DFT results

AgTiZr in I4mm
functional: PBEsol
volume: 18.6 Å³/atom

ScSbSe3 in P21/m
functional: rVV10
bulk modulus: 34 GPa

BaBr6K2Mn in P-3m1
functional: HSE06
calculated band gap: 4.12 eV

BaH6OsSr in F-43m
functional: r2SCAN
mean electronic relative permittivity: 4.084
long-wavelength refractive index (mean over directions): 2.021
birefringence (extraordinary less ordinary index): 0.000

HgS2Te4Zn5 in P3m1
functional: PET-OMat-S (machine-learned potential)
volume: 27.4 Å³/atom

Y4Zr2C5N in Cm
functional: HSE06
volume: 14.8 Å³/atom

BrLi10N3 in P-6m2, +1% biaxial strain in the (0001) plane
functional: r2SCAN
volume: 13.2 Å³/atom

C2GePb2Sn in P3m1
functional: r2SCAN-L
density of states within about 0.2 eV of the Fermi level: 0.424 states/eV per atom